First-principles data

## Er2Mn2Si2C (space group C2/m)
r²SCAN results
bulk modulus: 105 GPa

## Sr2NiWO6 (space group I4/m), temperature: 300
Boltzmann equation in PET-OMat, on a structure that the potential relaxed and DFT didn't results
mean width of the phonons, as a share of their frequency, at 300 K by the Boltzmann equation in a learned potential: 5.06 %
share of the lattice thermal conductivity that is tunnelling between modes at 300 K by the Boltzmann equation in a learned potential: 20.10 %
share of the heat-carrying phonons' scattering that is by four-phonon collisions at 300 K by the Boltzmann equation in a learned potential: 16.6 %
free path beyond which half of the heat is carried at 300 K by the Boltzmann equation in a learned potential: 2.7 nm

## malayaite (SnCaSiO$_5$)
r²SCAN results
formation energy: -2.75 eV/atom

## HfMgLi$_2$S$_4$ (space group C2/m, #12), temperature: 600, bands: hse06, carriers: electrons, doping: 19
AMSET without the carriers' screening of phonons (r²SCAN's bands fitted to HSE06's, with spin-orbit coupling) results
mobility of electrons at 600 K by AMSET: 9 cm²/(V s)
mobility of electrons at 600 K by AMSET along the second-best axis: 5 cm²/(V s)
share of polar phonons in the pure crystal's scattering of electrons at 600 K: 97 %
rate at which polar phonons scatter electrons in the pure crystal at 600 K: 331.1 per ps
mobility with 10¹⁹ electrons per cm³ at 600 K by AMSET: 9 cm²/(V s)
conductivity with 10¹⁹ electrons per cm³ at 600 K by AMSET: 14 S/cm

## SnNiCu$_2$O$_4$ (space group P2/m, #10)
r²SCAN results
mean linear thermal expansion at 300 K in the full quasi-harmonic approximation by r2SCAN: 5.8 10⁻⁶/K
share of the positive part of the expansion at 300 K that modes with a negative Grüneisen parameter cancel, by r2SCAN: 3 %

## PaCs$_2$F$_6$ (space group Cmcm, #63)
r²SCAN+rVV10 results
density: 5.79 g/cm³
energy above competing phases: -19 meV/atom
cohesive energy: 5.27 eV/atom

## Ga$_4$Sb$_2$S$_9$ (space group P-3c1, #165)
strained cells' levels (r²SCAN, without spin-orbit coupling) results
electrons' deformation potential: 1.5 eV

## Ga$_3$CuTa$_2$ (space group P6$_3$/mmc, #194), (10-11) face
r²SCAN results
surface energy: 1.93 J/m2

## aluminium arsenite (AlAsO$_3$) (space group Pnma, #62)
HSE results
calculated band gap: 4.85 eV

## Y$_6$CN$_2$ (space group C2/m, #12), (40-1) face
r²SCAN+rVV10 results
work function: 3.14 eV

## ε-titanium(II) oxide
GGA-PBEsol results
phonon-limited resistivity at 300 K along the best direction: 23.40 μΩ cm
ratio of the highest to the lowest resistivity by direction: 1.01
phonon-limited resistivity at 77 K by Ziman's formula: 1.47 μΩ cm
rise of the phonon-limited resistivity with temperature at 300 K: 0.459 % per K
Drude lifetime of the electrons at 300 K: 49.1 fs
plasma energy in PBEsol: 2.06 eV

## AlTa$_4$C$_3$ MAX phase
Ziman's formula (on r²SCAN's electron-phonon coupling, with PBEsol's spin-orbit correction) results
rise of the phonon-limited resistivity with temperature at 300 K in r2SCAN, with any correction for spin-orbit coupling: 0.410 % per K

## Cd$_2$GeS$_4$ (space group I-4, #82)
r²SCAN results
net magnetic moment: 0.00 μB/atom

## FeHoC$_2$ (space group Amm2, #38)
r²SCAN results
density: 8.40 g/cm³
energy above competing phases: 25 meV/atom
states at Fermi level: 0.38 per eV per atom

## scandium chromite (ScCrO$_3$) (space group R3c, #161)
r²SCAN results
calculated band gap: 2.67 eV

## SrPdTeO6 (space group P312)
derived from AMSET without the carriers' screening of phonons (r²SCAN's bands fitted to HSE06's, with spin-orbit coupling), and from the phonons' Boltzmann equation (r²SCAN+rVV10) results
peak figure of merit with electrons at 600 K for the lattice scaled from 300 K: 0.0307

## T′-phase praseodymium cuprate
Boltzmann equation in r²SCAN+U results
share of the lattice thermal conductivity that is tunnelling between modes at 300 K by the Boltzmann equation in r2SCAN+U: 4.00 %
mean width of the phonons, as a share of their frequency, at 300 K by the Boltzmann equation in r2SCAN+U: 2.50 %

## MoSc$_2$ (space group Cmcm, #63)
r²SCAN, for the best-conducting or the mean polarisation results
remark: above a zero of ε1 at 0.87 eV that is too damped to count
energy of the lowest plasmon for the best-conducting or the mean polarisation: 12.26 eV

## PbCaTe$_2$ (space group R-3m, #166), temperature: 300
Boltzmann equation in r²SCAN results
mean lattice thermal conductivity in r2SCAN at 300 K: 1.37 W/(m K)
lattice thermal conductivity in its worst direction at 300 K by the Boltzmann equation in r2SCAN: 1.36 W/(m K)
ratio of the best direction's lattice thermal conductivity to the worst's at 300 K by the Boltzmann equation in r2SCAN: 1.03
mean width of the phonons, as a share of their frequency, in r2SCAN at 300 K: 3.3 %
share of the lattice thermal conductivity that is tunnelling between modes at 300 K by the Boltzmann equation in r2SCAN: 7.15 %

## AlGaLa$_2$O$_6$ (space group R-3, #148)
r²SCAN results
formation energy: -3.29 eV/atom

## In$_3$SbS$_6$ (space group P2$_1$/m, #11)
r²SCAN+rVV10 results
shear modulus: 13 GPa
Young's modulus: 33 GPa

## Sb$_3$Se$_2$ (space group R-3m, #166)
r²SCAN+rVV10 results
net magnetic moment: 0.00 μB/atom

## chalcopyrite copper gallium ditelluride, bands: hse06, direction: fastest, kelvin: 300, field: 20, length: 50, height: 0.45
ensemble Monte Carlo (on r²SCAN's valleys corrected by HSE06, with an input set by hand) results
remark: with an input chosen by hand
maximum drift velocity of electrons: 1.34 10⁷ cm/s
field at which electrons reach 90% of their maximum velocity: 3.7 kV/cm
field at the electrons' peak velocity: 5.1 kV/cm
fall of the electrons' velocity between the field of its maximum and twice that field: 29 %
drift velocity of electrons at 20 kV/cm: 0.652 10⁷ cm/s
mean energy of electrons at 20 kV/cm: 0.453 eV

## Zn$_2$CdMg$_2$Se$_5$ (space group Imm2, #44)
HSE results
calculated least direct gap: 2.46 eV
calculated band gap with spin-orbit coupling: 2.39 eV

## kesterite AZTS, (103) face
r²SCAN results
surface energy: 0.54 J/m2

## AlZn$_3$Tb$_4$ (space group Im-3m, #229)
r²SCAN results
formation energy: -0.40 eV/atom

## Y$_2$GeS (space group I4$_1$/amd, #141)
r²SCAN results
volume: 23.5 Å³/atom

## In2TeSe (space group P-6m2)
r²SCAN's bands fitted to HSE06's (with spin-orbit coupling) results
band gap of the bands used, in HSE06 with spin-orbit coupling: 0.59 eV

## ordered HfGe$_{0.5}$Si$_{1.5}$ (space group C222$_1$, #20)
r²SCAN results
bulk modulus: 137 GPa

## Rb2KAlF6 (space group Fm-3m)
G0W0@r²SCAN (with r²SCAN's spin-orbit coupling added) results
calculated least direct gap by G0W0 with spin-orbit coupling: 11.52 eV
calculated excess of the least direct gap over the band gap by G0W0 with spin-orbit coupling: 0.00 eV

## Ta$_3$O$_7$F (space group Cmmm, #65), (100) face
r²SCAN results
surface energy: 0.69 J/m2

## Zr$_3$N$_2$ (space group R-3c, #167)
anisotropic Eliashberg theory in r²SCAN results
superconducting temperature by anisotropic Eliashberg theory in r2SCAN, with any correction for spin-orbit coupling: 0.3 K